DFT results

W4GaS8 [F-43m, #216], +1.5% biaxial strain in the (001) plane; vdW-DF2 (remark: doubtful: the average over energy may be far from the value at the Fermi level itself, and can even change the other way); near-Fermi-level density of states (DOS, window half-width ≈ 0.4 eV): 0.376 states/eV per atom
WAsBr [P-3m1, #164]; PBE+D3(BJ); near-Fermi-level density of states (DOS, window half-width ≈ 0.4 eV): 0.206 states/eV per atom; energy relative to the ordered P63mc structure: 16.89 meV per atom
TaVO4 [Cmmm, #65], spins ferromagnetic; PBE; near-Fermi-level density of states (DOS, window half-width ≈ 0.4 eV): 0.486 states/eV per atom; spin polarization around the Fermi energy: 91.60 %; maximum atom-resolved spin moment: 1.755 Bohr magnetons
NaGe5 [P-42_1m, #113], +2% uniaxial strain along [110]; r²SCAN; near-Fermi-level density of states (DOS, window half-width ≈ 0.4 eV): 0.185 states/eV per atom; uniaxial stress (+ tensile, − compressive): 2.602 GPa
TiNb3Co8 [P-4m2, #115]; PBE; near-Fermi-level density of states (DOS, window half-width ≈ 0.4 eV): 1.470 states/eV per atom
Sn4C3Ge [P6_3mc, #186]; LDA; near-Fermi-level density of states (DOS, window half-width ≈ 0.4 eV): 0.142 states/eV per atom
MgSb2 [I4/mmm, #139]; PBEsol; near-Fermi-level density of states (DOS, window half-width ≈ 0.4 eV): 0.504 states/eV per atom; energy per atom referenced to the P21/m structure: 49.38 meV per atom
VMo3Ge4Si4 [Imm2, #44], -1.2% biaxial strain in the (001) plane; PBE; near-Fermi-level density of states (DOS, window half-width ≈ 0.4 eV): 0.294 states/eV per atom; total energy per atom referenced to zero strain: 5.216 meV per atom; mean in-plane normal stress in the tension-positive convention: -4.885 GPa
Pb2CGe [Cm, #8]; r²SCAN; near-Fermi-level density of states (DOS, window half-width ≈ 0.4 eV): 0.309 states/eV per atom
Sn2Ti2S7Se [P3m1]; PBE+D3(BJ); near-Fermi-level density of states (DOS, window half-width ≈ 0.4 eV): 0.400 states/eV per atom
HgSe [P3_121, #152], on the lattice of HgS; r²SCAN; near-Fermi-level density of states (DOS, window half-width ≈ 0.4 eV): 0.342 states/eV per atom
La5In3 [P6_3/mcm, #193]; r²SCAN; near-Fermi-level density of states (DOS, window half-width ≈ 0.4 eV): 1.254 states/eV per atom
ZrWSe2Te2 [P3m1, #156]; PBE+D3(BJ) (remark: doubtful); near-Fermi-level density of states (DOS, window half-width ≈ 0.4 eV): 0.502 states/eV per atom
TiVCo2Si2 [Pmc2_1, #26], +2.4% uniaxial strain along [001]; vdW-DF-cx; near-Fermi-level density of states (DOS, window half-width ≈ 0.4 eV): 0.772 states/eV per atom
Ta5WN6 [R3], at 6 GPa; PBEsol (remark: doubtful); near-Fermi-level density of states (DOS, window half-width ≈ 0.4 eV): 0.380 states/eV per atom
AuCuSn2 [R3], +1% biaxial strain in the (0001) plane; r²SCAN; near-Fermi-level density of states (DOS, window half-width ≈ 0.4 eV): 0.339 states/eV per atom; total energy per atom referenced to zero strain: 1.868 meV per atom; mean in-plane normal stress in the tension-positive convention: 1.633 GPa